crystal, space group, case, method, result
HfTa5N6, P-6m2, on the lattice of HfZr5N6, r2SCAN meta-GGA, ⟨d_NN⟩ 2.279 Å; average distance from the Ta site to its 6 nearest neighbors 2.284 Å
AgLa2Mg, Amm2, on the lattice of Sr2AgMg, DFT (PBEsol), ⟨d_NN⟩ 3.127 Å; average distance from the La site to its 7 nearest neighbors 3.505 Å
2H-ScCuO2, P63/mmc, +1.12% shear strain between [0001] and [11-20], r2SCAN meta-GGA, ⟨d_NN⟩ 1.902 Å; shortest center-to-vertex distance in the Sc coordination polyhedron 2.123 Å; longest Sc bond length in the first coordination shell 2.123 Å
HgPb2S5Sn2, Cm, "+1.5% biaxial strain in the (010) plane, other dimensions held", HSE06 hybrid DFT, ⟨d_NN⟩ 2.650 Å; shortest center-to-vertex distance in the S coordination polyhedron 2.364 Å; longest S bond length in the first coordination shell 3.281 Å
Fe2S4Sr, I4/m, on the lattice of BaFe2S4, HSE06 hybrid DFT, ⟨d_NN⟩ 2.368 Å; average distance from the Sr site to its 12 nearest neighbors 3.654 Å
ordered In0.2Ga0.8P0.4Sb0.6, I-4m2, on the lattice of InGa4P2As3, r2SCAN meta-GGA, ⟨d_NN⟩ 2.425 Å; average distance from the Sb site to its 4 nearest neighbors 2.505 Å
SnGe3SeTe3, Pm, "-1.5% biaxial strain in the (001) plane, other dimensions held", r2SCAN+rVV10, ⟨d_NN⟩ 2.693 Å; shortest center-to-vertex distance in the Ge coordination polyhedron 2.516 Å; longest Ge bond length in the first coordination shell 2.805 Å
LaMgPtGe2, I-4m2, on the lattice of SrMgPtGe2, r2SCAN meta-GGA, ⟨d_NN⟩ 2.720 Å; average distance from the La site to its 16 nearest neighbors 3.400 Å
NaAlH4, Cmcm, on the lattice of NaGaH4, r2SCAN meta-GGA, ⟨d_NN⟩ 1.728 Å; average distance from the Al site to its 4 nearest neighbors 1.621 Å
rock-salt hafnium(IV) carbide, Fm-3m, "+1.5% uniaxial strain along [110], other dimensions held", r2SCAN meta-GGA, ⟨d_NN⟩ 2.320 Å; shortest center-to-vertex distance in the Hf coordination polyhedron 2.320 Å; longest Hf bond length in the first coordination shell 2.338 Å
Cu2Si, P4/nmm, on the lattice of Ni2Si, r2SCAN meta-GGA, ⟨d_NN⟩ 2.309 Å; mean first-shell distance at the Cu site 2.430 Å
Lu, P63/mmc, "+3% biaxial strain in the (11-20) plane, other dimensions held", r2SCAN meta-GGA, ⟨d_NN⟩ 3.477 Å; shortest center-to-vertex distance in the Lu coordination polyhedron 3.477 Å; longest Lu bond length in the first coordination shell 3.584 Å